Computed values

Crystal, Space group, System, Functional, Shortest wavelength at which a waveguide's dispersion is anomalous [nm]
Bi3(TeO6)(BO3), "P63, no. 173", gap: own, "MPB, on r²SCAN with the gap of HSE06", 678